Simulation summary

[PBE+D3(BJ)] HfSeTe (space group P3m1, trigonal), sheet, 3 ML: cleavage energy E_cl = 0.48 J/m^2